r2SCAN+U gives LiAlV4O6 (C2) a heat of formation of -2.4 eV atom⁻¹. hybrid DFT (HSE06) gives sulvanite Cu3NbSe4 (P-43m) a magnetic moment per atom of 0.0 μB per atom. DFT (r2SCAN) predicts that Pd2Sb (P-62m) has a shear modulus μ of 24 GPa and an elastic modulus (E) of 69 GPa. DFT (PBE) gives BaEuSiO4 (Cm) a magnetic moment per atom of 1.0 μB per atom. hybrid DFT (HSE06) predicts that Tl3VSe4 (I-43m) has a calculated bandgap of 2.3 eV. DFT (PBE) gives orthorhombic Mn2B a magnetic moment per atom of 0.0 μB per atom. DFT (r2SCAN) predicts that AuNbSe2 (P63/mmc) has a heat of formation of -0.7 eV atom⁻¹. DFT (r2SCAN) predicts that UCoNi (Imma) has a shear modulus μ of 67 GPa and an elastic modulus (E) of 179 GPa. DFT (PBE) gives Na3NbSe4 (P-42_1c) a volume per atom of 27 A^3/atom. r2SCAN+U predicts that Ni3SiO5 (P-31m) has a volume per atom of 12 A^3/atom. r2SCAN+U+rVV10 gives Rb2V2HCl5 (Amm2) a maximum atomic magnetic moment μ_max of 2.48 μB and a magnetisation μ0M of 0.28 T. hybrid DFT (HSE06) predicts that Mg2MnH7 (Imm2) has a calculated direct band gap of 3.76 eV. r2SCAN+rVV10 predicts that Ta4Mo4NiSe (P4/nmm) has a volume per atom of 16 A^3/atom. DFT (r2SCAN) gives LiRuO2F2 (P-421m) a magnetic moment per atom of 0.0 μB per atom. DFT (r2SCAN) gives NaAlSi2N4 (Pc) a calculated density of 3.22 g/cm³, a decomposition energy (negative if stable) of 103 meV atom⁻¹ and a cohesive energy of the solid of 5.36 eV atom⁻¹. spin-polarised G0W0 from HSE06 predicts that FeO (P2_1/c) (start: HSE06) has a separation between the conduction band edge and the lowest unoccupied d level in G₀W₀ starting from HSE06 of 1.36 eV. r2SCAN+rVV10 gives BeFeCl4 (Cmcm) a calculated density of 2.89 g/cm³ and a cohesive energy of the solid of 3.73 eV atom⁻¹. DFT (PBE) predicts that MgBeSi2C3 (P6_3/mmc) has a calculated density of 3.03 g/cm³ and a cohesive energy of the solid of 5.46 eV atom⁻¹. DFT (r2SCAN) predicts that Rb3Ac2Ta3O12 (R3) has a volume per atom of 15 A^3/atom. hybrid DFT (HSE06) gives BiAsO4 (C2/c) a calculated bandgap of 3.9 eV. r2SCAN+U gives KFeVO4 (Cc) a calculated bandgap of 1.8 eV. DFT (r2SCAN) predicts that CaNi2Si5 (P4mm) has a magnetic moment per atom of 0.0 μB per atom. hybrid DFT (HSE06) gives BaPbO2 (Cc) a calculated bandgap of 2.8 eV. DFT (r2SCAN) predicts that K2VO2(AsO4) (P2_1) has a calculated density of 2.76 g/cm³, a decomposition energy (negative if stable) of 21 meV atom⁻¹ and a cohesive energy of the solid of 4.72 eV atom⁻¹.